When the reactant complex of the gas-phase ligand exchange YCl3 + SiH3N(CH3)2 → Y(N(CH3)2)Cl2 + SiH3Cl (singlet) is calculated with r²SCAN-D4//ωB97X-D3(BJ) (remark: not checked against measurements), the enthalpy relative to the separated reactants at 298 K is -137.5 kJ/mol.
When an In atom (bonded to 5 O; to 6 O without the defect; 2.67 Å from the defect) at an O vacancy (charge +2; the missing O was bonded to 2 In, 1 Ga and 1 Zn; nearest metals In at 2.1 Å, Zn at 2.3 Å, Ga at 2.5 Å, In at 2.7 Å and In at 3.4 Å) in amorphous oxide with a metal composition of In:Ga:Zn = 4:2:3 is calculated with HSE06 on r²SCAN geometries (remark: such values missed their lab check, which had only other elements; a learned potential made the glass), the C_Q (e²qQ/h) of ¹¹⁵In is 323 MHz.
When pyridine adsorbed on Ge(111), with one Cl on each top Ge atom (coverage 0.80 per nm², intact) is calculated with ωB97M-V//r²SCAN+rVV10 (remark: not checked against measurements), the ΔE_ads (negative means binding) is -0.33 eV.
When CH3CH2OH* + I* → CH3CH2O* + HI* on Mo(110) (5.3 I/nm² precoverage) (1.12 nm² cell) is calculated with harmonic transition-state theory on RPBE//rev-vdW-DF2 (remark: the layer rearranges into a higher form than its reference, and a lower one may exist), the lg(kf/s⁻¹) at 200 °C, site-normalised, unit coverages is -5.7, the lg(kf/s⁻¹) at 300 °C, site-normalised, unit coverages is -2.5, the lg(kf/s⁻¹) at 400 °C, site-normalised, unit coverages is -0.3 and the log10 of the reverse rate coefficient in s⁻¹ per surface site at 300 °C, for unit coverages of the reacting species is 7.0.
When one H2 molecule on free-standing monolayer 1H-MoSe2 with a vacancy of one Mo and three of its Se neighbours (cut from the upper face) is calculated with HSE06-D3(BJ) on r²SCAN+rVV10 geometries (remark: r2SCAN+rVV10 missed its lab check on the few such cases measured; the defect has reconstructed, with an atom moved to another site; the molecule can also react with the sheet), the physisorption energy on the upper side, negative if bound is -0.104 eV.
We ran r2SCAN on an In atom (neighbours O at 2.13, 2.13, 2.14, 2.20, 2.21 and 2.31 Å; nearest metal Ga at 3.00 Å; 5.85 Å from the defect) at an O vacancy holding one H (charge 0; as H on metal; the missing O was bonded to 1 In and 2 Ga; nearest metals Ga at 1.8 Å, Ga at 1.9 Å, In at 2.5 Å, In at 3.3 Å and Ga at 3.4 Å) in non-crystalline In-Ga oxide of metal composition In:Ga = 1:2 (remark: not checked against measurements; a learned potential made the glass; this method's Ga and In couplings were 30 to 70% too small in two measured radicals; the isotropic part lacks core polarization; this form is never the stable one in HSE06) and found that its isotropic hyperfine interaction with the indium-115 nucleus is 67.6 MHz, its ¹¹⁵In A-tensor principal value (smallest by absolute value) is 64.5 MHz, its principal value of A(¹¹⁵In) with the second-largest magnitude is 65.0 MHz and its A_max(¹¹⁵In) (hyperfine principal value of largest magnitude) is 73.2 MHz.
We ran r²SCAN ΔSCF on HSE06 geometries on a Zr atom (bonded to 5 O at 2.00 to 2.37 Å and 1 H at 2.28 Å; bonded to the added H; 4.8 Å into the amorphous Hf0.5Zr0.5O2 from the SiO2/Hf0.5Zr0.5O2 interface nearest the channel's upper face) at interstitial H (charge -1; 4.4 Å into the amorphous Hf0.5Zr0.5O2 from the SiO2/Hf0.5Zr0.5O2 interface nearest the channel's lower face) in a stack of Hf0.5Zr0.5O2/SiO2 on Si(001) (remark: atoms' shifts narrowly missed their lab check; one small model of the interface; includes a wider rearrangement of the stack; a final state kept from drawing electrons into an empty level) and found that its ΔEB(Zr 3d) referenced to the average line position inside the a-Hf0.5Zr0.5O2 layer without the defect is -0.17 eV.
We ran r²SCAN-D4/SMD//B3LYP-D4 on the aqueous cleavage of the Zn-O bond of Zn(OH)(H2O)2-OSn(OH)3 (a cluster model of an oxide of In, Ga, Zn or Sn, such as IGZO or ITO) by H2O2 (keeping its O-O bond) (3 further explicit waters, etchant at 1 mol/L, a path on which the metal first binds the new group) (remark: this method missed its lab check; includes the metal's uptake of water; the metal may hold too few waters; forms with a further bridge, which can be much lower, were left out) and found that its ΔGRC relative to isolated reactants (T = 25 °C) is -114.9 kJ/mol, its G(TS1) − G(separated reactants) for Zn–O formation at 25 °C is -94.6 kJ/mol, its free energy of intermediate 1 (bond not yet cleaved, new ligand other than water bound to the metal) at 25 °C with respect to the separated reactants is -106.1 kJ/mol, its ΔG(IM2) relative to isolated reactants (bond unbroken, new metal-bound group other than H₂O, T = 25 °C) is -106.0 kJ/mol, its Gibbs free energy change from the isolated reactants to transition state 3 (zinc–oxygen bond scission) at 25 °C is -78.5 kJ/mol and its Gibbs free energy of the product complex relative to the separated reactants at 25 °C is -86.7 kJ/mol.
When a Ga atom (bonded to 3 Cl, and to O of the surface) of intact adsorbed GaCl3 on hydroxylated monoclinic HfO2(-111) surface (2.3 terminal OH/nm², 2.3 bridging OH/nm²) (coverage 0.76 per nm²) is calculated with r²SCAN+rVV10, the shortest Ga-Cl bond distance is 2.14 Å, the Ga-Cl bond length (max) is 2.23 Å, the gallium–oxygen bond distance to the surface is 1.86 Å and the height h above the top non-H atom of the adsorbate-free slab is 1.2 Å.
When Mg diffusion along the Σ9 (221)[1-10] STGB in fcc Cu is calculated with PBEsol (remark: the same calculation in r2SCAN missed its lab check), the E_seg relative to the most stable bulk Cu site (negative = bound) is -0.36 eV.
When Au dissolved in W (space group #223) is calculated with r2SCAN (remark: this method missed its lab check on differences between solutes), the activation energy for vacancy-mediated diffusion at equilibrium, referenced to the most stable site is 6.73 eV.
When the reaction Ni(CH2CHCH2)2* → Ni(CH2CHCH2)(CH2CCH2)* + H* on Si-terminated NiSi2(111) precovered with 15.6 Ni per nm² (1.15 nm² cell) is calculated with harmonic transition-state theory on rev-vdW-DF2 (remark: this method missed its lab check on clean surfaces' barriers; may be too fast, as any rise to the separated fragments isn't counted), the common logarithm of the reaction probability per molecule striking the surface from the gas at 300 °C is 0.0.
When interstitial B in C (space group Fd-3m) (net spin 0 μB at charge +1 and 1 μB at charge 0, in a metastable form at charge +1) is calculated with HISS (remark: such barriers missed their lab check, and real ones can be far lower), the classical thermal barrier for hole capture from the 1D configuration-coordinate model, starting charge state 0 is 1.42 eV and the Eb (Marcus), hole capture, q = 0 is 2.29 eV.
When Ga on Al's site next to Y on Al's site in alpha-Al2O3 (space group R-3c) (charge +1, spin 1/2, about C1 symmetry, nucleus: O with 2 Al at 1.86 to 1.94 Å, 1 Ga at 1.94 Å and 1 Y at 2.13 Å, 2.32 Å from the atom with the most spin) is calculated with DD-PBE0 on HSE06 geometries, the isotropic ¹⁷O HFCC is -31.6 MHz, the ¹⁷O anisotropic HFCC A_aniso (A∥ = A_iso + 2A_aniso) is -21.1 MHz, the eQV_zz/h at the ¹⁷O nucleus is 2.86 MHz and the atomic spin population (Voronoi partitioning) is 0.118 electrons.
When Hf(NEtMe)4 adsorbed on hydroxylated bixbyite In2O3(111), with 3.4 bridging OH per nm² (coverage 0.56 per nm², intact) is calculated with HSE06-D3//r²SCAN+rVV10 (remark: not checked against measurements; at best metastable, as a reacted form is lower in r2SCAN+rVV10; a bond of the surface opens), the ΔE_ads (negative means binding) is -1.99 eV.
We ran r²SCAN+rVV10 on the (001) surface of rutile (P42/mnm) GeO2 (with water at a chemical potential of -1.0 eV from a free molecule's energy at 0 K, lowest termination found) (remark: not checked against measurements) and found that its water coverage is 10.3 H2O per nm².
We ran rev-vdW-DF2 on S penetration into Ta(110) (1.6 S atoms/nm², from its most stable site on the surface to that up to 2.15 Å deep) (remark: not checked against measurements; the saddle leads to a state with a displaced host atom) and found that its overall ΔE‡ (no ZPE correction) is 3.33 eV, its barrier zero-point correction ΔZPE is 0 eV and its ν0(300 °C) is 2.1e+12 s⁻¹.
When Ta on Al's site in wurtzite AlN (space group P63mc) (charge 0, spin 1, about C3v symmetry, nucleus: Ta with 5 N at 2.04 to 2.65 Å, part of the defect and with the most spin) is calculated with DD-PBE0 on HSE06 geometries (remark: transition-metal guests' couplings missed their lab check; much of the isotropic part may be the PAW potential's error; the PAW potential made test molecules' isotropic parts too large; the orbital term is left out, and may be large; the isotropic part lacks core polarization), the A_iso(¹⁸¹Ta) is -393 MHz.
We ran r2SCAN on the (101) face of Al3Zr (space group #139) (D023 structure, 15.6 Å slab, relaxed in the 1×1 cell, cut between atomic planes 0.49 Å apart, with Al outermost on both sides, on one of the slab's two faces, for the Al atom 1.26 Å below the outermost atom) and found that its z − z_bulk (z along the outward surface normal) is 0.08 Å, its in-plane shift Δr∥ from the bulk lattice site is 0.03 Å, its Bader effective charge Q is -0.47 e and its shortest Al-Al interatomic distance is 2.83 Å.
We ran LAK on r²SCAN geometries on an O atom (bonded to 4 Zn; 2.97 Å from the defect) (the lower in coupling of 2 such) at an O vacancy holding one H (charge +1; as H on metal; the missing O was bonded to 4 Zn; nearest metals Zn at 1.9 Å, Zn at 2.0 Å, Zn at 2.0 Å, Zn at 2.6 Å and In at 3.0 Å) in non-crystalline In-Zn oxide of metal composition In:Zn = 1:5 (remark: such values missed their lab check; a learned potential made the glass; the sign means little, as η is near 1) and found that its ¹⁷O quadrupole coupling C_Q (eQV_zz/h) is -1.40 MHz.
We ran rev-vdW-DF2 on HfSSe/HfS2 heterobilayer (top/bottom) in AbC/CaB stacking, upper layer Se-Hf-S bottom to top (sites lettered from the bottom, anions in capitals, strained to a common lattice) (remark: not checked against measurements) and found that its dipole potential step (upper vacuum relative to lower vacuum) is 33.2 mV.
We ran ωB97X-D3(BJ) on the reactant complex of the gas-phase abstraction Al(CH3CH(CH3)O)(CH3)2 + F → Al(CH3CH(CH2)O)(CH3)2 + HF (doublet) and found that its C–H separation for the bond that undergoes scission in the reaction is 1.10 Å, its MBO of the C–H bond that breaks in the reaction is 0.96, its d(F–H) for the bond formed by the reaction is 2.79 Å and its Mayer bond order of the F–H bond formed in the reaction is 0.00.
We ran PBEsol on C diffusion along the Σ5 twist grain boundary on the (001) plane of fcc Ir (remark: the same calculation in r2SCAN missed its lab check) and found that its Em(C_i) along [310] is 1.25 eV and its Em(C_i) along [-130] is 1.25 eV.
We ran harmonic transition-state theory on r²SCAN+rVV10//rev-vdW-DF2 on the reaction N2H4* → 2 NH2* on Ru(0001) precovered with 5.9 O per nm² (1.02 nm² cell) (remark: the same calculation in rev-vdW-DF2 missed its lab check on clean surfaces' barriers; any barrier to entering the layer is left out) and found that its log10(sr) at 300 °C, with sr the reactive sticking coefficient without blocking by the layer is 0.0.
We ran r2SCAN on polar orthorhombic (Pca21) Hf0.5Zr0.5O2 with Ba on 6.25% of the cation sites and W on 6.25% of the cation sites (stress-free, one quasi-random Hf14Zr14Ba2W2O64 cell, uniform polarization reversal through the tetragonal structure) (remark: not checked against measurements; the tetragonal structure is distorted) and found that its switching barrier Eb is 5.7 meV per formula unit, its energy of the switched state referenced to the as-built state, dopants staying on the same sites is -21.8 meV per formula unit and its spontaneous polarization Ps (half the switched charge along c) is 36.1 μC/cm².
When the dissociation of adsorbed MoF5 into adsorbed MoF4 and F on the H-covered, Si-terminated Mo3Si(110) surface (14.8 H nm⁻²) (1.35 nm² cell) is calculated with harmonic transition-state theory on rev-vdW-DF2 (remark: this method missed its lab check on clean surfaces' barriers; the layer rearranges into a higher form than its reference, and a lower one may exist; it may split as it lands; may be too fast, as any rise to the separated fragments isn't counted; further bonds break past the saddle), the log10 kf(200 °C) in s⁻¹ is 8.9, the log10 kf(300 °C) in s⁻¹ is 9.7 and the log10 kf(400 °C) in s⁻¹ is 10.2.
We ran LAK on r²SCAN geometries on a Zn atom (bonded to 4 O at 1.92 to 2.04 Å) (the lower in coupling of 2 such) in non-crystalline In-Zn oxide of metal composition In:Zn = 1:3 (defect-free, quenched sample 7) (remark: such values missed their lab check; a learned potential made the glass) and found that its C_Q (e²qQ/h) of ⁶⁷Zn is -18.7 MHz.
We ran PBE0-D3(BJ)//ωB97X-D3(BJ) on gaseous MoCl5(thf)⁻ (triplet, anion of: pentachloro(tetrahydrofuran)molybdenum) (remark: the singlet is spin-contaminated, so the true gap is probably about twice this) and found that its ΔE_elec(singlet − triplet) is 0.36 eV.
When interstitial C in AlSb (space group F-43m) is calculated with HSE06 (remark: a lower state may be missing; a charge may not be stable; unreliable, as a larger cell changes the relaxation energy greatly; this method missed its lab check on levels), the reorganisation energy λ for hole capture by a centre of charge -1 is 0.40 eV.
When the SiBr* → Br* + Si* step on silicon-terminated Mo5Si3(110) is calculated with r²SCAN+rVV10//rev-vdW-DF2 (remark: the same calculation in rev-vdW-DF2 missed its lab check), the intrinsic activation energy of the surface step, from the adsorbed reactant is 0.92 eV.
When a neutral C atom on Si's site in clean Si(001)-2×1, strained by +1.5% in its plane (2.44 nm² cell) is calculated with HSE06-D3(BJ)//r²SCAN+rVV10 (remark: r2SCAN+rVV10 missed its lab check), the segregation energy L9 → L2, negative if segregation is favoured is -0.29 eV.
When a Ga atom (with a share of the trapped electrons; neighbours O at 1.93, 1.93 and 1.96 Å; nearest metal Zn at 2.38 Å; 4.32 Å from the defect) at interstitial H (charge -1; as a hydroxyl; nearest metals Ga at 2.3 Å, Zn at 2.4 Å, Zn at 2.6 Å, Zn at 2.7 Å and Zn at 2.9 Å) in non-crystalline Ga-Zn oxide of metal composition Ga:Zn = 1:1 is calculated with r2SCAN (remark: not checked against measurements; a learned potential made the glass; metals trap two of the electrons; without the cell's charged background, about 0.2 eV higher per unit of positive charge; with the core hole its sign may differ), the initial-state Ga 1s core-level binding energy shift relative to the Ga average in the defect-free film is -0.11 eV and the Ga 1s binding energy shift without final-state effects, relative to the same atom in the absence of the defect is -0.31 eV.